Calculated properties

| Crystal | Case | Functional | Remark | Result |
|---|---|---|---|---|
| amorphous In-Ga-Zn-O (In:Ga:Zn = 2:3:1) | O atom (bonded to 2 In, 1 Ga and 1 Zn; 2.82 Å from the defect) at interstitial H (charge +1; as a hydroxyl; nearest metals Ga at 2.4 Å, In at 2.6 Å, In at 2.9 Å, Zn at 3.0 Å and Ga at 3.1 Å) | r²SCAN | not checked against measurements; a learned potential made the glass; includes a lasting rearrangement of the glass; without the cell's charged background, about 0.2 eV higher per unit of positive charge; with the core hole its sign may differ | initial-state oxygen 1s core-electron binding energy minus its mean value in the film without defects 0.05 eV; initial-state chemical shift of the O 1s XPS binding energy from the same atom's defect-free value -0.19 eV |
| silanol-terminated SiO2(101) in the α-cristobalite structure, αOH = 4.9 OH/nm² (single silanols only) | reaction O-SiMe2(NMe2)* + H2O2 → O-SiMe(NMe2)(OMe)* + H2O (oxidant's insertion; following O-H* + SiMe2(NMe2)2 → O-SiMe2(NMe2)* + HNMe2; the grafted Si is bonded to one O of the surface), 1.63 nm² cell | transition-state theory on r2SCAN+rVV10 | not checked against measurements; a structure isn't fully relaxed | log10 of the number of barrier crossings per second per free site from the gas at 1 Torr, 100 °C -14.4; log10 of the number of barrier crossings per second per free site from the gas at 1 Torr, 200 °C -11.0; log10 of the number of barrier crossings per second per free site from the gas at 1 Torr, 300 °C -8.8; log10 of the number of barrier crossings per second per free site from the gas at 1 Torr, 400 °C -7.2; base-10 logarithm of the rate constant (s⁻¹) at 100 °C, with the adsorbed state as the initial state -11.8; base-10 logarithm of the rate constant (s⁻¹) at 200 °C, with the adsorbed state as the initial state -6.6 |